| formula | case | method | remark | newly formed Hf–Si bond distance in product 1 [Å] | Hf–Si Mayer bond order in the first product (new bond) | first product's Hirshfeld charge on hafnium [e] |
|---|---|---|---|---|---|---|
| gas-phase reaction Hf(CH3)2Cp2 + SiH(OSiH3)3 → Hf(Si(OSiH3)3)(CH3)2Cp + CpH | second reactant: a molecular model of a hydride; surface modeled: silica | ωB97X-D3(BJ) | the new group bends back onto the metal, which a surface may not allow | 2.66 | 0.73 | 0.56 |